DFT results

6H hexagonal perovskite BaGeO3(11-26) surface by DFT-r2SCAN → surface formation energy 0.87 J/m^2
La6PdGa2 (P-62m), (0001) surface by DFT-r2SCAN → surface formation energy 0.89 J/m^2